At the r2SCAN ΔSCF on r2SCAN+rVV10 geometries level, a C atom (bonded to 3 H and C) of intact adsorbed EtSH on pristine surface of amorphous InGaZnO4 (areal coverage of 0.86 per square nanometer) (remark: not checked against measurements; one small patch, and a learned potential made the glass; at best metastable, as a reacted form is lower) shows a core-level C 1s binding-energy shift (relative to C bonded to 3 H and C in gaseous EtSH) of -0.36 eV, an initial-state part of the C 1s shift (relative to C bonded to 3 H and C in gaseous EtSH) of 0.70 eV and a final-state (screening) part of the C 1s shift (relative to C bonded to 3 H and C in gaseous EtSH) of -1.06 eV.
At the LAK on r2SCAN geometries level, an O atom (bonded to 2 Ga and 1 Zn; 2.90 Å from the defect) at interstitial H (charge -1; as H on metal; nearest metals Zn at 1.7 Å, In at 1.9 Å, Zn at 2.5 Å, Ga at 3.0 Å and In at 3.1 Å) in amorphous 3:1:1 indium-gallium-zinc oxide (remark: such values missed their lab check; a learned potential made the glass; usually not the lowest form at this charge) shows a quadrupole coupling C_Q of ¹⁷O of 4.25 MHz.
According to HSE06, an N vacancy in a stack of monoclinic HfO2(010) between TiN(001) electrodes with 3.7 more O per nm² (4.2 Å inside the electrode from interface 1, at a site bonded to 6 Ti, 9.4×10¹³ per cm²) (remark: one site in one model; includes a wider rearrangement of the stack; only its sign was checked against measurements) has a shift of the electron barrier (positive if the effective work function rises) of 0.15 eV.
At the r2SCAN+rVV10 level, SrZrO3 (perovskite, 8 f.u. cell, 4 Ca in place of Sr) (one quasi-random cell, stress-free, space group Pm) (remark: not checked against measurements) shows a mean bond length of Sr of 2.602 Å, a shortest bond of Sr of 2.451 Å, an effective coordination number of Sr of 7.2, a largest displacement of Sr from its ideal site of 0.25 Å, a mean bond length of Ca of 2.487 Å and a shortest bond of Ca of 2.338 Å.